Calculated properties

When LaTaO₄ (lanthanum orthotantalate) [P4̄m2] is calculated with GGA-PBE, the theoretical smallest direct gap is 2.536 eV.
When cubic lead hafnium oxide (at 5 GPa) is calculated with GGA-PBEsol, the bulk modulus is 198 GPa. Experiment gives PbHfO3 (orthorhombic perovskite, Pbam) at ambient pressure a bulk modulus of 142 GPa.
When W6Co2Ni4B [Fd-3m] is calculated with GGA-PBE, the energy of formation is -0.08 eV per atom.
When PbCaHf₂O₆ [P4/mmm] is calculated with GGA-PBEsol, the theoretical smallest direct gap is 3.448 eV.
When CsAuCuCl3 [Ama2] is calculated with WC, the theoretical smallest direct gap is 1.225 eV.
We ran PBE+D3(BJ) on Ge₄Si₅C₃ [P3m1] (at 6 GPa) and found that its volume is 15.9 Å³ per atom.
We ran WC on Pt₂PdNiGe₄ [Pm] (remark: doubtful: it includes the strain energy of another functional's geometry) and found that its energy of formation is -0.47 eV per atom.
When Ba₂TiSnO₆ [Pmm2] is calculated with rigid-ion Morse (force field) (remark: doubtful), the volume is 13.4 Å³ per atom.
When HfWC2 [P3m1] is calculated with PET-OMat-S (machine-learned potential), the energy of formation is -0.02 eV per atom.
When Fe₆SnPb₂Si₃ [P3m1] is calculated with PET-OMat-S (machine-learned potential) (remark: without LO-TO splitting), the top optical phonon is 417 cm⁻¹.
We ran CHGNet 0.3.0 (machine-learned potential) on Ba2SnPbO6 [Fm-3m] (+0.8% biaxial strain in the (110) plane) and found that its energy relative to the unstrained cell is 1.064 meV/atom and its mean in-plane stress, positive in tension is 1.344 GPa.
We ran PET-MAD-S 1.6 (machine-learned potential) on Pt₂Pd₂GeSi₃ [Pm] and found that its lowest optical phonon at the zone centre (negative if imaginary) is 58.78 cm⁻¹.
We ran GGA-PBEsol on Ta₃NbO₁₀ [Cm] (-0.75% biaxial strain in the (100) plane) and found that its lattice constant a is 7.700 Å, its lattice constant b is 7.666 Å, its lattice constant c is 6.736 Å, its density is 6.885 g/cm³, its mean distance to the nearest neighbour is 1.920 Å and its shortest distance from Nb to its first shell of neighbours is 1.873 Å.
When WMoS₂Se₂ [P3̄m1] is calculated with PET-MAD-S 1.6+D3(BJ) (machine-learned potential), the volume is 19.2 Å³ per atom.
When Ti₄GaC₂Bi [P6̄m2] (+1.5% uniaxial strain along [0001], other dimensions held) is calculated with GGA-PBE, the density of states within about 0.2 eV of the Fermi level is 0.493 states/eV per atom, the energy relative to the unstrained cell is 2.221 meV/atom and the uniaxial stress, positive in tension is 3.031 GPa.
When cubic perovskite barium titanium oxide (+5.4% shear strain between [001] and [110]) is calculated with GW (G₀W₀@PBE), the theoretical smallest direct gap is 2.872 eV. Experimentally, unstrained BaTiO3 (Pm-3m) has a band gap of 3.41 eV (thermal gap from high-temperature equilibrium conductivity (above 600 C), conductivity minimum vs PO2).